Hf6N in P-31m, isolated Ta solute atom / r2SCAN meta-GGA / enthalpy of dissolution per Ta atom: 0.50 eV / enthalpy of solution of Ta at saturation: 0.50 eV / Ta solute misfit volume ΔV: -4.8 Å3